DFT results

1. Bi2Sb4Te9 (P1): PBE+D3(BJ) calculated ε(lowest unoccupied) − ε(highest occupied) 0.037 eV
2. wurtzite GaAs (P63mc): DFT (PBE) calculated ε(lowest unoccupied) − ε(highest occupied) 0.147 eV
3. SnGe4Si (Imm2): DFT (PBE) calculated ε(lowest unoccupied) − ε(highest occupied) 0.026 eV
4. In7GaN8 (P3m1), neutral In vacancy (site 5 of 7), 48-atom cell: PBE+D3 calculated ε(lowest unoccupied) − ε(highest occupied) 0.000 eV
5. SnPb3TeSe3 (Cm): DFT (PBEsol) calculated ε(lowest unoccupied) − ε(highest occupied) 0.000 eV
6. YNiO3 (yttrium nickelate) (Pnma), neutral yttrium-site vacancy (V_Y), supercell size: 40 atoms: PBE+U calculated ε(lowest unoccupied) − ε(highest occupied) 0.000 eV
7. laitakarite (Bi4Se3), tellurium on the selenium site (Te_Se) (6-fold site), biaxial ε_∥ = +0.8% on (0001), doping level 1/12: LDA (VWN) calculated ε(lowest unoccupied) − ε(highest occupied) 0.044 eV
8. TaS2 (tantalum disulphide), niobium on the tantalum site (Nb_Ta) in a sheet, +4% in-plane biaxial strain, 1 in 12 substituted: HSE06 hybrid DFT (remark: doubtful: the step to a band edge, which was taken from another method's bands, may not hold here) calculated ε(lowest unoccupied) − ε(highest occupied) 0.000 eV
9. In3AlP2Sb2 (R3m), neutral aluminum-site vacancy (V_Al), supercell size: 32 atoms: DFT (PBE) calculated ε(lowest unoccupied) − ε(highest occupied) 0.000 eV
10. In2Ga2SSe3 (P3m1), germanium on the gallium site (Ge_Ga) (site 2 of 2), 1 in every 8 substituted: HSE06 hybrid DFT calculated ε(lowest unoccupied) − ε(highest occupied) 0.000 eV
11. SnPtS2Se2 (P3m1): DFT-LDA calculated ε(lowest unoccupied) − ε(highest occupied) 0.000 eV
12. NbP (niobium monophosphide) (I41md): SCAN calculated ε(lowest unoccupied) − ε(highest occupied) 0.000 eV
13. wurtzite SiGe, gallium on the silicon site (Ga_Si), x_Ga = 25%: DFT (PBEsol) calculated ε(lowest unoccupied) − ε(highest occupied) 0.000 eV
14. AlInGa2P3As (Pm), neutral arsenic-site vacancy (V_As), supercell size: 32 atoms: HSE06 hybrid DFT calculated ε(lowest unoccupied) − ε(highest occupied) 0.000 eV
15. Ge3Si13 (R3m), carbon on the germanium site (C_Ge) (site 3 of 3), 1 in every 6 substituted: DFT-LDA calculated ε(lowest unoccupied) − ε(highest occupied) 0.038 eV
16. CdHgSTe (P3m1), neutral sulfur-site vacancy (V_S), supercell size: 36 atoms: PBE+D3(BJ) calculated ε(lowest unoccupied) − ε(highest occupied) 0.000 eV
17. InAlPAs (Pm), tin on the arsenic site (Sn_As) (site 2 of 3), 1 in every 6 substituted: DFT (PBEsol) calculated ε(lowest unoccupied) − ε(highest occupied) 0.000 eV
18. Al4P3As (R3m), neutral aluminum-on-phosphorus antisite defect (Al_P) (site 2 of 3), supercell size: 32 atoms: PBEsol+D3(BJ) calculated ε(lowest unoccupied) − ε(highest occupied) 0.000 eV
19. SiC (carborundum) (Amm2), neutral carbon-site vacancy (V_C) (next to 2 C), biaxially strained by +3% in the (001) plane (ordered-cell indices), supercell of 32 atoms: PW91 calculated ε(lowest unoccupied) − ε(highest occupied) 0.000 eV
20. rocksalt cadmium monosulfide (Fm-3m), indium on the cadmium site (In_Cd), 1 in every 16 substituted: PBE+D3(BJ) calculated ε(lowest unoccupied) − ε(highest occupied) 0.000 eV
21. In2Al3As5 (C2), neutral arsenic-site vacancy (V_As) (site 3 of 3), supercell size: 40 atoms: PBE0 calculated ε(lowest unoccupied) − ε(highest occupied) 1.374 eV
22. ε-GaTe (P-6m2), Pb substituting for Ga (site 1 of 2), 1 in 16: DFT-LDA (remark: doubtful: the moment doesn't fit the electron count, so bands are partly filled on this k-mesh) calculated ε(lowest unoccupied) − ε(highest occupied) 0.000 eV
23. CdZn2O3 (P3m1): DFT (PBEsol) calculated ε(lowest unoccupied) − ε(highest occupied) 0.019 eV
24. Y4Bi3Sb (Pm-3m): r2SCAN meta-GGA calculated ε(lowest unoccupied) − ε(highest occupied) 0.000 eV